Simulation summary

[LC-ωPBE-D3(BJ)/SMD//B3LYP-D4] reaction of Ga(OH)F(H2O)–OGa(OH)2(H2O) (model compound for Ga2O3) with HF and the H3O⁺ ion that cleaves the Ga–O linkage in water, extra explicit H2O: 3, etchant: 1 mol/L, preassociated, pathway: metal binds incoming ligand first (remark: this method missed its lab check; the metal has fewer neighbors than in many solids, so may react far more easily than its film; the metal may hold too few waters; ωB97M-V's barriers on metals are below measured ones; forms with a further bridge, which can be much lower, were left out): Gibbs energy of activation at 25 °C taken as the largest increase from the reactants or any preceding minimum = 41.8 kJ mol⁻¹, log₁₀(k_TST/s⁻¹) per bond (25 °C, [preassociated etchant] = 1 M) = 5.5